compound	space group	theory	remark	net spin moment [μB/atom]
BaMnSnP2	Cmcm	r2SCAN	-	0.00
BaAcSn2	Fm-3m	r²SCAN+rVV10	-	0.00
OsTeBr	P-3m1	r2SCAN	-	0.00
BaLu2O4	Fd-3m	r²SCAN+rVV10	-	0.00
LiTiTe2	P-3m1	PBE	-	0.22
CaRu3B2	P6/mmm	PBEsol	-	0.00
Rb2NaLuF6	P21/c	HSE06	-	0.00
Mn2PdTe3	P-6m2	r²SCAN+rVV10	-	0.00
Re2Ni2BeSi	Cmcm	r2SCAN	-	0.00
Mn3In2O8	C2/m	r²SCAN+U	-	0.00
Gd(OH)2Cl·H2O	C2/m	r²SCAN+rVV10	-	0.00
Ni6MnO7	R-3	r²SCAN+U	-	0.00
(SCl2)(POCl3)	P2_1/m	r2SCAN	-	0.00
HoPt2Ge2	I4/mmm	PBE	4f moments left out	0.00
rhodium silicide	P4/mmm	r2SCAN	-	0.00
PtAu5In2	Pmm2	r2SCAN	-	0.00
Rb2MoF6	P-3m1	r²SCAN+U	the magnetic order is undecided	0.22
La4Cu2O4Se3	Amm2	r²SCAN+rVV10	-	0.00
NbSiSe4Br4	P-1	r²SCAN+rVV10	-	0.00
SrLaCuTiO6	F-43m	r2SCAN	-	0.00
BaCu13	Fm-3c	r²SCAN+rVV10	-	0.00
Na4HgO3	C2/m	r2SCAN	-	0.00
cesium stannate	Cmcm	r2SCAN	-	0.00
Pr3CBr5	P-1	r²SCAN+rVV10	4f moments left out	0.00
SrRu2As2	I4/mmm	PBEsol	-	0.00
cubic CsClO4	F-43m	PBE	-	0.00
KNdPdO3	C2/m	PBE	4f moments left out	0.00
scheelite-type potassium periodate	-	r²SCAN+rVV10	-	0.00
LiBe4AlN4	P2/m	r2SCAN	-	0.00
aluminum oxyfluoride	Pnma	PBE	-	0.00
LiBeP	P6_3mc	r2SCAN	-	0.00
KBiFeSbO6	R3	r2SCAN	-	0.00